Calculated properties

rhombohedral Ba<sub>3</sub>Mo<sub>2</sub>O<sub>9</sub> (#167)
functional: G0W0 from r²SCAN
theoretical excess of the least direct gap over the band gap by G0W0, before the exciton: 0.04 eV

InRhO<sub>3</sub> perovskite
functional: G0W0 from r²SCAN
theoretical excess of the least direct gap over the band gap by G0W0, before the exciton: 0.00 eV

Zr2N2S (P63/mmc)
functional: G0W0 from r²SCAN
theoretical excess of the least direct gap over the band gap by G0W0, before the exciton: 1.10 eV

hexagonal CsSc(SeO<sub>3</sub>)<sub>2</sub> (#173)
functional: G0W0 from r²SCAN
theoretical excess of the least direct gap over the band gap by G0W0, before the exciton: 0.06 eV